According to DFT-r2SCAN, cubic CdZrF6 in Fm-3m has a r2SCAN gap without the coupling of 6.84 eV.
According to r2SCAN+U, orthorhombic Rb2MnV2O6Cl2 in Iba2 has a nearest neighbours (V–O) of 1.62 Å, a nearest neighbours (Mn–O) of 2.05 Å, a nearest neighbours (Mn–Cl) of 2.55 Å and a nearest neighbours (Rb–O) of 2.92 Å.
According to DFT-r2SCAN, Sc2NiCu in P4/mmm has a states at the Fermi level of 0.71 per eV per atom.
At the r2SCAN+rVV10 level, monoclinic Ge3AsP2 in C2/m shows a bulk modulus of 34 GPa.
At the r2SCAN+U+rVV10 shifted to the HSE06 gap level, trigonal NiMn(OH)2Cl2 in P3m1 shows an onset of direct absorption at 1 per μm of 4.03 eV, a computed onset above band gap of 0.40 eV, an onset of direct absorption at 10 per μm of 5.54 eV, a direct absorption at 589 nm of 0.00 per μm and an efficiency of an ideal solar cell 0.5 μm thick by direct absorption of 0.1 %.
According to DFT-r2SCAN, Fe4Ni in Fmmm has an interband ε2 (3 eV) of 15 and an interband ε2 (5 eV) of 6.3.
According to DFT-r2SCAN, hexagonal Ca2PtIn3 in P63/mmc has a width of hyperbolic range of 0.00 eV and a mean interband ε2 from 800 to 2500 nm of 30.
At the DFT-r2SCAN level, tetragonal Ta2Rh9Cu in P4/mmm shows a field gradient Vzz (Ta) of -2.24 ×10²¹ V/m², a field gradient's asymmetry (Ta) of 0.00, a quadrupole coupling size (Ta) of 172 MHz, a highest NQR line (Ta) of 36.8 MHz, a field gradient Vzz (Cu) of 0.64 ×10²¹ V/m² and a field gradient's asymmetry (Cu) of 0.00.